DFT results

## ZnPTe3 (C2/m), sheet, 2 layers
PET-OMat-S+D3(BJ) (machine-learned potential) results
cleavage energy: 0.34 J/m2

## I-copper tungsten sulfide, 2D form, thickness of 2 layers
PET-OMAD-S+D3(BJ) (machine-learned potential) results
cleavage energy: 0.61 J/m2

## SnSSe (P21/m, no. 11), 2D form, thickness of 2 layers
PET-OMAD-S+D3(BJ) (machine-learned potential) results
cleavage energy: 0.56 J/m2

## Al2TeSe (R3m, no. 160), 2D form, 1-layer
DFT (LDA) results
cleavage energy: 0.15 J/m2